DFT results

When an O atom (bonded to 2 In and 1 Ga; 2.82 Å from the defect) at an O vacancy holding one H (charge -1; as H on metal; the missing O was bonded to 1 Ga and 2 Zn; nearest metals Ga at 1.8 Å, Zn at 2.0 Å, Zn at 2.7 Å, Ga at 3.0 Å and Ga at 3.3 Å) in a-InGaZnO4 (cooling rate 3 K/ps) is calculated with HSE06 on r2SCAN geometries (remark: such values missed their lab check; a learned potential made the glass; metals trap two of the electrons, and in HSE06 such forms are almost never as stable as charge +1; includes a lasting rearrangement of the glass), the quadrupole coupling C_Q of ¹⁷O is 5.79 MHz.